Computed values

hexagonal GaN (P63mc), Cu occupying an interstitial site at a (0001) extrinsic fault, defect charge of +1 / r²SCAN (remark: not checked against measurements) / ΔE_seg (most stable site in or adjacent to the polar fault vs. the side where the guest is lower in energy, < 0 if bound): -0.078 eV
substitutional Ga at the Co site 0.1 Å below the Co/Si-terminated CoSi(100) surface / RPBE on rescaled rev-vdW-DF2 geometries (remark: the same calculation in rev-vdW-DF2 missed its lab check on pure metals) / energy of segregation from the corresponding site 4.3 Å deep to this site (negative if favorable): -2.08 eV
Rh (Fm-3m), Co on Rh's site at the coherent twin boundary on (111) / r²SCAN (remark: not checked against measurements) / ΔE_seg (site adjacent to the fault plane, nearest position, negative = segregation favored): -0.054 eV / E_seg at the most stable site near the fault, negative for binding: -0.055 eV
cubic Ge (Fd-3m), Al_Ge at the (111) intrinsic stacking fault, defect charge of -1 / PBEsol on rescaled r2SCAN geometries (VASP) (remark: not checked against measurements) / ΔE_seg (site adjacent to the fault plane, nearest position, negative = segregation favored): 0.004 eV / E_seg at the most stable site near the fault, negative for binding: -0.002 eV
hexagonal InN (P63mc), Y_In at the (10-10) IDB* inversion domain boundary, defect charge of 0 / PBEsol on r2SCAN geometries (remark: not checked against measurements) / ΔE_seg (site adjacent to the fault plane, nearest position, negative = segregation favored): -0.043 eV
substitutional Ti at the Co site 0.7 Å below the Si-terminated CoSi2(111) surface / r2SCAN+rVV10 on rescaled rev-vdW-DF2 geometries (remark: the same calculation in rev-vdW-DF2 missed its lab check on pure metals; the thin clean slab is slightly more stable with its upper planes slid; reference state: metastable, as the impurity lies lower away from the site) / energy of segregation from the corresponding site 3.8 Å deep to this site (negative if favorable): -0.65 eV
SiC (F-43m), Sn on Si's site at the coherent twin boundary on (111), a rotation twin, charge 0 / r²SCAN (remark: not checked against measurements) / ΔE_seg (site adjacent to the fault plane, nearest position, negative = segregation favored): -0.043 eV / change in fault energy per 1% of sites, estimated for a dilute random solid solution: 0.1 mJ/m²
substitutional Sb at the Ta site 1.2 Å below the Si-terminated TaSi2(10-12) surface, Sb displaced from the lattice site after relaxation / RPBE on rescaled rev-vdW-DF2 geometries (remark: the same calculation in rev-vdW-DF2 missed its lab check on pure metals; reference state: metastable, as a structure with a displaced host atom lies lower) / energy of segregation from the corresponding site 4.2 Å deep to this site (negative if favorable): -3.34 eV
cubic Pt (Fm-3m), boron interstitial at an intrinsic-type stacking fault with (111) fault plane / PBEsol on r2SCAN geometries (remark: not checked against measurements) / ΔE_seg, most favourable site in the fault, negative values favouring segregation: -0.257 eV
cubic Cu (Fm-3m), Si_Cu at the (111) intrinsic stacking fault / RPBE on r2SCAN geometries (remark: not checked against measurements) / ΔE_seg (site adjacent to the fault plane, nearest position, negative = segregation favored): -0.078 eV
cubic ScAl3 (Pm-3m), manganese on the aluminum sublattice at an SISF on (111), rigid-body shift (1/3)[-1-12] / PBEsol on r2SCAN geometries (remark: not checked against measurements; this method finds another magnetic state) / ΔE_seg (site adjacent to the fault plane, nearest position, negative = segregation favored): -0.203 eV
cubic W (Im-3m), Ti replacing W at the peak of the γ-surface path for a 1/2[1-11] displacement on (110) / r²SCAN (remark: not checked against measurements) / ΔE_seg (site adjacent to the fault plane, nearest position, negative = segregation favored): -0.024 eV / change in fault energy per 1% of sites, estimated for a dilute random solid solution: 5.8 mJ/m²
cubic InSb (F-43m), Be_In at the (111) intrinsic stacking fault, defect charge of -1 / HSE06 on r2SCAN geometries (VASP) (remark: not checked against measurements; uncertain by about 0.005 eV from the potential step across the fault) / dopant segregation energy at the site closest to the fault plane, taken from the side of the polar fault with the lower dopant energy, negative values meaning segregation is favored: 0.051 eV / dopant segregation energy at the most favorable site near the fault, taken from the side of the polar fault with the lower dopant energy, negative values meaning segregation is favored: 0.017 eV
cubic BAs (F-43m), Si replacing B at the coherent twin interface with (111) twin plane, rotation-type twin, total supercell charge +1 / HSE06 on r2SCAN geometries (VASP) (remark: not checked against measurements; uncertain by about 0.005 eV from the potential step across the fault) / dopant segregation energy at the site closest to the fault plane, taken from the side of the polar fault with the lower dopant energy, negative values meaning segregation is favored: -0.050 eV
cubic Ir (Fm-3m), Li replacing Ir at the peak of the γ-surface path for a 1/6[11-2] displacement on (111) / r²SCAN (remark: not checked against measurements) / ΔE_seg (site adjacent to the fault plane, nearest position, negative = segregation favored): -0.114 eV / change in fault energy per 1% of sites, estimated for a dilute random solid solution: -5.8 mJ/m²
Cu in place of one Si atom 2.1 Å below the Sc-terminated ScSi(010) surface, axes c < a < b / r2SCAN+rVV10 on rescaled rev-vdW-DF2 geometries (remark: the same calculation in rev-vdW-DF2 missed its lab check on pure metals; run without spin, though it may be magnetic; reference state: run without spin, though it may be magnetic) / energy of segregation from the corresponding site 5.4 Å deep to this site (negative if favorable): -0.21 eV